First-principles data

[GGA-PBE] orthorhombic MoZrH in Amm2: density of states N(E) averaged over approximately E_F ± 0.2 eV = 0.602 states/eV per atom, mean Fermi velocity ⟨v_F⟩ = 5.073 10⁵ m/s
[GGA-PBEsol] rhombohedral TaBiBa2O6, +2.4% biaxial strain in the (10-10) plane, other dimensions held: shortest O–X distance (X in the first shell) = 2.011 angstrom, d_max from O to its first coordination shell = 2.017 angstrom